Calculated properties

When an O atom (bonded to 3 In and 1 Zn; 3.58 Å from the defect) at interstitial H (charge -1; as H on metal; nearest metals In at 1.8 Å, Zn at 2.7 Å, In at 2.8 Å, Zn at 2.9 Å and Zn at 2.9 Å) in amorphous In-Zn-O with In:Zn = 1:5 is calculated with LAK on r2SCAN geometries (remark: such values missed their lab check; a learned potential made the glass; usually not the lowest form at this charge; includes a lasting rearrangement of the glass), the quadrupole coupling C_Q of ¹⁷O is 2.51 MHz.
We ran r2SCAN on an O atom (neighbours Zn at 2.04 Å (which has 4 O), In at 2.15 Å (6 O), In at 2.17 Å (5 O), In at 2.42 Å (6 O); 3.99 Å from the defect) at an O vacancy holding one H (charge +1; as H on metal; the missing O was bonded to 3 In; nearest metals In at 2.1 Å, In at 2.2 Å, In at 2.5 Å, Zn at 3.1 Å and Zn at 3.1 Å) in amorphous In-Zn oxide (In:Zn = 2:1) (remark: such values missed their lab check; a learned potential made the glass) and found that its quadrupole coupling C_Q of ¹⁷O is 1.55 MHz and its field-gradient asymmetry η is 0.76.
When an O atom (bonded to 3 In and 1 Ga; 3.52 Å from the defect) at an O vacancy holding one H (charge +1; as H on metal; the missing O was bonded to 3 In and 1 Ga; nearest metals Ga at 2.0 Å, In at 2.1 Å, In at 2.2 Å, In at 2.4 Å and In at 3.6 Å) in amorphous In-Ga oxide (In:Ga = 3:1) is calculated with HSE06 on r2SCAN geometries (remark: such values missed their lab check; a learned potential made the glass), the quadrupole coupling C_Q of ¹⁷O is -2.39 MHz.
We ran r2SCAN on an O atom (bonded to 2 In, 1 Ga and 1 Zn; 3.93 Å from the defect) at interstitial H (charge +1; as a hydroxyl; nearest metals Zn at 2.4 Å, Zn at 2.4 Å, In at 2.5 Å, In at 2.6 Å and In at 2.7 Å) in non-crystalline In–Ga–Zn oxide with [In]:[Ga]:[Zn] = 2:1:3 (remark: such values missed their lab check; a learned potential made the glass) and found that its quadrupole coupling C_Q of ¹⁷O is -2.33 MHz and its field-gradient asymmetry η is 0.57.
We ran HSE06 on r2SCAN geometries on an O atom (bonded to 3 Ga; 3.60 Å from the defect) at an O vacancy holding two H (charge 0; as two H on metals; the missing O was bonded to 3 Ga; nearest metals Ga at 1.7 Å, Ga at 1.9 Å, Ga at 2.0 Å, Ga at 3.2 Å and Zn at 3.2 Å) in amorphous Ga-Zn-O with Ga:Zn = 5:1 (remark: such values missed their lab check; a learned potential made the glass; includes a lasting rearrangement of the glass) and found that its quadrupole coupling C_Q of ¹⁷O is 5.65 MHz.
When an O atom (bonded to 3 Ga at 1.83 to 1.97 Å) in non-crystalline In–Ga–Zn oxide with [In]:[Ga]:[Zn] = 1:4:1 (no defects, quench #6) is calculated with r2SCAN (remark: such values missed their lab check; a learned potential made the glass), the quadrupole coupling C_Q of ¹⁷O is 5.82 MHz and the field-gradient asymmetry η is 0.43.
When an O atom (bonded to 2 Ga; 2.85 Å from the defect) at an O vacancy holding one H (charge -1; as H on metal; the missing O was bonded to 3 Ga; nearest metals Ga at 1.8 Å, Ga at 1.8 Å, Ga at 2.0 Å, Ga at 3.3 Å and Ga at 3.6 Å) in amorphous In-Ga-O with In:Ga = 1:5 is calculated with HSE06 on r2SCAN geometries (remark: such values missed their lab check; a learned potential made the glass; metals trap two of the electrons, and in HSE06 such forms are almost never as stable as charge +1), the quadrupole coupling C_Q of ¹⁷O is -7.14 MHz.
We ran r2SCAN on an O atom (bonded to 2 Ga and 1 Zn at 1.80 to 1.96 Å) in amorphous Ga-Zn-O with Ga:Zn = 2:1 (no defects, quench #7) (remark: such values missed their lab check; a learned potential made the glass) and found that its quadrupole coupling C_Q of ¹⁷O is 4.22 MHz and its field-gradient asymmetry η is 0.85.
When an O atom (bonded to 3 In and 1 Ga; 3.61 Å from the defect) at interstitial H (charge -1; as a hydroxyl; nearest metals In at 2.5 Å, In at 2.6 Å, Zn at 2.6 Å, Zn at 2.7 Å and Zn at 2.7 Å) in non-crystalline In–Ga–Zn oxide with [In]:[Ga]:[Zn] = 3:1:2 is calculated with r2SCAN (remark: such values missed their lab check; a learned potential made the glass; metals trap two of the electrons, and in HSE06 such forms are almost never as stable as charge +1; includes a lasting rearrangement of the glass), the quadrupole coupling C_Q of ¹⁷O is -2.10 MHz and the field-gradient asymmetry η is 0.86.
When an O atom (bonded to 2 In and 1 Ga at 1.87 to 2.12 Å) in amorphous In-Ga-O with In:Ga = 2:1 (no defects, quench #3) is calculated with r2SCAN (remark: such values missed their lab check; a learned potential made the glass), the quadrupole coupling C_Q of ¹⁷O is 4.90 MHz and the field-gradient asymmetry η is 0.24.
We ran LAK on r2SCAN geometries on an O atom (bonded to 1 In and 3 Ga; 2.75 Å from the defect) at an O vacancy holding two H (charge +2; as one H on metal and a hydroxyl; the missing O was bonded to 2 In and 1 Ga; nearest metals Ga at 1.9 Å, In at 2.7 Å, Ga at 3.0 Å, Ga at 3.2 Å and In at 3.4 Å) in amorphous In-Ga-O with In:Ga = 1:2 (remark: such values missed their lab check; a learned potential made the glass) and found that its quadrupole coupling C_Q of ¹⁷O is 1.98 MHz.
We ran r2SCAN on an O atom (bonded to 1 Ga and 3 Zn; to 1 Ga and 2 Zn without the defect; 3.87 Å from the defect) at an O vacancy (charge 0; the missing O was bonded to 1 Ga and 3 Zn; nearest metals Ga at 1.6 Å, Zn at 1.7 Å, Zn at 2.6 Å, Zn at 2.8 Å and Ga at 3.2 Å) in amorphous Ga-Zn-O with Ga:Zn = 1:5 (remark: such values missed their lab check; a learned potential made the glass) and found that its quadrupole coupling C_Q of ¹⁷O is 4.49 MHz and its field-gradient asymmetry η is 0.35.
We ran r2SCAN on an O atom (neighbours In at 2.12 Å (which has 6 O), In at 2.17 Å (5 O), In at 2.17 Å (5 O), In at 2.43 Å (6 O); 3.64 Å from the defect) at an O vacancy holding one H (charge +1; as H on metal; the missing O was bonded to 3 In; nearest metals In at 1.9 Å, In at 2.0 Å, In at 2.1 Å, Zn at 3.5 Å and In at 3.5 Å) in amorphous In-Zn oxide (In:Zn = 5:1) (remark: such values missed their lab check; a learned potential made the glass) and found that its quadrupole coupling C_Q of ¹⁷O is 2.97 MHz and its field-gradient asymmetry η is 0.72.
When an O atom (bonded to 1 In, 1 Ga and 2 Zn; 2.22 Å from the defect) at an O vacancy (charge +2; the missing O was bonded to 1 In and 2 Ga; nearest metals Ga at 1.9 Å, Ga at 2.1 Å, In at 2.1 Å, In at 3.3 Å and Ga at 3.5 Å) in non-crystalline In–Ga–Zn oxide with [In]:[Ga]:[Zn] = 3:2:1 is calculated with LAK on r2SCAN geometries (remark: such values missed their lab check; a learned potential made the glass; includes a lasting rearrangement of the glass), the quadrupole coupling C_Q of ¹⁷O is 3.47 MHz.
We ran LAK on r2SCAN geometries on an O atom (bonded to 2 Ga and 1 Zn; 3.09 Å from the defect) at an O vacancy (charge +2; the missing O was bonded to 1 In and 2 Ga; nearest metals Ga at 2.0 Å, In at 2.0 Å, Ga at 3.0 Å, Ga at 3.1 Å and Ga at 3.5 Å) in non-crystalline In–Ga–Zn oxide with [In]:[Ga]:[Zn] = 2:3:1 (remark: such values missed their lab check; a learned potential made the glass) and found that its quadrupole coupling C_Q of ¹⁷O is 5.00 MHz.
When an O atom (bonded to 1 Ga and 2 Zn; 2.89 Å from the defect) at interstitial H (charge -1; as H on metal; nearest metals Zn at 1.6 Å, Zn at 1.7 Å, Zn at 2.9 Å, Zn at 3.1 Å and Zn at 3.2 Å) in non-crystalline In–Ga–Zn oxide with [In]:[Ga]:[Zn] = 1:3:6 is calculated with r2SCAN (remark: such values missed their lab check; a learned potential made the glass; usually not the lowest form at this charge; includes a lasting rearrangement of the glass), the quadrupole coupling C_Q of ¹⁷O is 4.48 MHz and the field-gradient asymmetry η is 0.58.
We ran HSE06 on r2SCAN geometries on an O atom (bonded to 1 In, 1 Ga and 1 Zn; 3.92 Å from the defect) at an O vacancy (charge 0; the missing O was bonded to 1 In and 2 Ga; nearest metals Ga at 1.6 Å, Ga at 1.6 Å, In at 2.9 Å, Ga at 3.1 Å and Zn at 3.1 Å) in non-crystalline In–Ga–Zn oxide with [In]:[Ga]:[Zn] = 1:2:1 (remark: such values missed their lab check; a learned potential made the glass) and found that its quadrupole coupling C_Q of ¹⁷O is -5.12 MHz.
When an O atom (neighbours Ga at 1.84 Å (which has 4 O), Zn at 1.87 Å (3 O), Zn at 1.91 Å (4 O); 3.13 Å from the defect) at an O vacancy holding one H (charge +1; as H on metal; the missing O was bonded to 1 Ga and 2 Zn; nearest metals Ga at 1.7 Å, Zn at 2.0 Å, Zn at 2.2 Å, Zn at 2.9 Å and Zn at 3.8 Å) in amorphous Ga-Zn-O with Ga:Zn = 1:1 is calculated with r2SCAN (remark: such values missed their lab check; a learned potential made the glass), the quadrupole coupling C_Q of ¹⁷O is 5.19 MHz and the field-gradient asymmetry η is 0.79.
When an O atom (bonded to 2 In and 1 Zn; 3.91 Å from the defect) at interstitial H (charge +1; as a hydroxyl; nearest metals In at 2.5 Å, In at 2.6 Å, Ga at 2.9 Å, In at 3.2 Å and In at 3.5 Å) in amorphous InGaZnO4 with a low mass density of 5.53 g cm⁻³ is calculated with r2SCAN (remark: such values missed their lab check; a learned potential made the glass; the sign means little, as η is near 1), the quadrupole coupling C_Q of ¹⁷O is 2.89 MHz and the field-gradient asymmetry η is 0.91.
When an O atom (bonded to 3 In and 1 Zn; to 3 In and 2 Zn without the defect; 3.13 Å from the defect) at an O vacancy (charge 0; the missing O was bonded to 2 In and 2 Zn; nearest metals Zn at 2.1 Å, Zn at 2.2 Å, In at 2.3 Å, In at 2.6 Å and Zn at 3.3 Å) in amorphous In-Zn oxide (In:Zn = 1:2) is calculated with HSE06 on r2SCAN geometries (remark: such values missed their lab check; a learned potential made the glass), the quadrupole coupling C_Q of ¹⁷O is -1.47 MHz.
When an O atom (bonded to 4 In; 1.81 Å from the defect) at an O vacancy with one H 3.7 Å away (charge -1; as H on metal; the missing O was bonded to 4 In; the metals nearest to the vacant site are Ga at 1.7 Å, In at 1.7 Å, In at 1.8 Å, In at 3.2 Å and Zn at 3.6 Å) in amorphous In-Ga-Zn oxide (In:Ga:Zn = 4:1:1) is calculated with HSE06 on r2SCAN geometries (remark: such values missed their lab check; a learned potential made the glass; it may ionize in a larger cell; metals trap two of the electrons, and in HSE06 such forms are almost never as stable as charge +1), the quadrupole coupling C_Q of ¹⁷O is -3.22 MHz.
We ran LAK on r2SCAN geometries on an O atom (bonded to 1 In and 3 Zn; 3.30 Å from the defect) at interstitial H (charge -1; as a hydroxyl; nearest metals Zn at 2.6 Å, In at 2.6 Å, In at 2.9 Å, In at 2.9 Å and In at 3.0 Å) in non-crystalline In–Ga–Zn oxide with [In]:[Ga]:[Zn] = 2:1:2 (remark: such values missed their lab check; a learned potential made the glass; it may ionize in a larger cell; metals trap two of the electrons, and in HSE06 such forms are almost never as stable as charge +1) and found that its quadrupole coupling C_Q of ¹⁷O is 1.41 MHz.
We ran r2SCAN on an O atom (bonded to 2 In and 2 Ga; 3.83 Å from the defect) at an O vacancy (charge 0; the missing O was bonded to 2 In and 2 Ga; nearest metals In at 2.0 Å, Ga at 2.0 Å, Ga at 2.4 Å, In at 2.9 Å and In at 3.4 Å) in amorphous In-Ga-O with In:Ga = 1:1 (remark: such values missed their lab check; a learned potential made the glass) and found that its quadrupole coupling C_Q of ¹⁷O is -3.31 MHz and its field-gradient asymmetry η is 0.35.
When an O atom (bonded to 3 Ga; 2.70 Å from the defect) at an O vacancy (charge 0; the missing O was bonded to 3 Ga; nearest metals Ga at 1.4 Å, Ga at 1.7 Å, Ga at 2.3 Å, Ga at 3.3 Å and Ga at 3.4 Å) in amorphous form of Ga2O3 is calculated with LAK on r2SCAN geometries (remark: such values missed their lab check; a learned potential made the glass; includes a lasting rearrangement of the glass), the quadrupole coupling C_Q of ¹⁷O is 6.24 MHz.